[DFT-PBEsol] Mg₆SbAs₃ (R3̄m): average volume per atom = 25 Å3/atom